Calculated properties

Within GGA-PBEsol, CdHgZnSe3 (space group Imm2) is found to have a cell length a of 4.193 Å, a lattice parameter b of 4.199 Å and a c-axis length of 18.01 Å. A 2D form of tungsten telluride (WTe2) was studied in GGA-PBEsol, where its cell length a equals 3.495 Å, its mean nearest-neighbour distance equals 2.711 Å, its thickness excluding van der Waals radii equals 3.621 Å and its average nearest-neighbor distance around W (CN = 6) equals 2.711 Å.